We ran RPBE//rev-vdW-DF2 on the elementary step cyclo[C(CHCH3)CHCHCHCH]* → cyclo[C(CHCH2)CHCHCHCH]* + H* on the Al/Ir-terminated IrAl(110) surface and found that its activation energy (E_a) relative to the adsorbed reactant state is 0.81 eV and its apparent activation barrier, referenced to the gas-phase reactant is -0.06 eV.

We ran optB88-vdW//rev-vdW-DF2 on the reaction Ru(tmm)(CO)3* → Ru(CO)3* + tmm* on Ru(0001) precovered with 7.5 NH per nm² (1.59 nm² cell, tmm: trimethylenemethane) (remark: the same calculation in rev-vdW-DF2 missed its lab check on clean surfaces' barriers; the barrier may be too high, as the path starts above the reactants' lowest state; DFT didn't follow the whole path) and found that its activation energy (E_a) relative to the adsorbed reactant state is 1.52 eV and its apparent activation barrier, referenced to the gas-phase reactant is -0.87 eV.

We ran optB88-vdW//rev-vdW-DF2 on the reaction Ti(cyclo[CCHCHCHCH])(N(CH3)2)3* → Ti(N(CH3)2)3* + cyclo[CCHCHCHCH]* on Al-terminated Al3Ti(110) (remark: the same calculation in rev-vdW-DF2 missed its lab check; the barrier may be too low, as DFT didn't follow the whole path) and found that its activation energy (E_a) relative to the adsorbed reactant state is 0.56 eV.

We ran rev-vdW-DF2 on the surface reaction WOBr_ads → WO_ads + Br_ads on single-crystal W(110) (remark: this method missed its lab check) and found that its activation energy (E_a) relative to the adsorbed reactant state is 0.54 eV.

When the reaction Ti(N(CH3)2)3* → Ti(N(CH3)2)2* + N(CH3)2* on N/Ti-terminated TiN(100) is calculated with r²SCAN+rVV10//rev-vdW-DF2 (remark: the same calculation in rev-vdW-DF2 missed its lab check), the activation energy (E_a) relative to the adsorbed reactant state is 1.61 eV.

We ran r²SCAN+rVV10//rev-vdW-DF2 on loss of hydrogen to the surface, cyclo[CH2CH2CH2CH2CH2CH2]* → cyclo[CH2CH2CH2CH2CH2CH]* + H*, on Ru/Si-terminated CsCl-type RuSi(110) (remark: the same calculation in rev-vdW-DF2 missed its lab check) and found that its activation energy (E_a) relative to the adsorbed reactant state is 1.10 eV and its apparent activation barrier, referenced to the gas-phase reactant is 0.45 eV.

When the splitting of surface-bound CCHCHC into 2 surface-bound CHC fragments on silicon-terminated NbSi2(10-12) is calculated with RPBE//rev-vdW-DF2, the activation energy (E_a) relative to the adsorbed reactant state is 1.63 eV.

When dissociation of adsorbed SiCl4 into SiCl3* and Cl* on Si-terminated NiSi2(111) is calculated with rev-vdW-DF2 (remark: this method missed its lab check), the activation energy (E_a) relative to the adsorbed reactant state is 0.61 eV and the apparent activation barrier, referenced to the gas-phase reactant is 0.21 eV.

We ran r²SCAN+rVV10//rev-vdW-DF2 on the formation of CH3* and C* from CH3C* on the Mo/N-terminated (001) facet of β-phase Mo2N (remark: the same calculation in rev-vdW-DF2 missed its lab check) and found that its activation energy (E_a) relative to the adsorbed reactant state is 0.83 eV.

When the reaction NH3* → NH2* + H* on Mo(110) precovered with 1.8 CH2CHCH2 per nm² (1.12 nm² cell) is calculated with optB88-vdW//rev-vdW-DF2 (remark: the same calculation in rev-vdW-DF2 missed its lab check on clean surfaces' barriers), the activation energy (E_a) relative to the adsorbed reactant state is 0.73 eV, the reverse activation energy relative to the separately adsorbed products is 1.71 eV and the transition-state destabilisation relative to the clean surface, both energies referenced to the gas (positive = less stable) is 0.05 eV.

When the reaction CH3NH2* → CH2NH2* + H* on Si-terminated hexagonal MoSi2(10-11) is calculated with rev-vdW-DF2 (remark: this method missed its lab check), the activation energy (E_a) relative to the adsorbed reactant state is 1.49 eV and the apparent activation barrier, referenced to the gas-phase reactant is 0.20 eV.

We ran rev-vdW-DF2 on CHOH* → CH* + OH* over the Si-terminated (011) facet of RhSi (MnP-type structure, b < a < c) (remark: this method missed its lab check) and found that its activation energy (E_a) relative to the adsorbed reactant state is 0.51 eV.

We ran rev-vdW-DF2 on the reaction SiHI* → SiI* + H* on Si-terminated C49-TiSi2(021) (axes a < c < b) (remark: this method missed its lab check) and found that its activation energy (E_a) relative to the adsorbed reactant state is 0.24 eV.

When the reaction Ta((CH3)3CNH)(NH2)* → Ta((CH3)3CNH)(NH)* + H* on N-terminated ε-TaN(10-11) is calculated with r²SCAN+rVV10//rev-vdW-DF2 (remark: the same calculation in rev-vdW-DF2 missed its lab check), the activation energy (E_a) relative to the adsorbed reactant state is 1.01 eV.

When the reaction N(CH3)3* → CH3N(CH2)CH3* + H* on Al/Sc-terminated Al3Sc(111) is calculated with r²SCAN+rVV10//rev-vdW-DF2 (remark: the same calculation in rev-vdW-DF2 missed its lab check), the activation energy (E_a) relative to the adsorbed reactant state is 1.33 eV and the apparent activation barrier, referenced to the gas-phase reactant is 0.23 eV.

When the reaction CH2CH(CH)O* → CH2CH(C)O* + H* on Rh(211) is calculated with optB88-vdW//rev-vdW-DF2 (remark: the same calculation in rev-vdW-DF2 missed its lab check), the activation energy (E_a) relative to the adsorbed reactant state is 0.58 eV.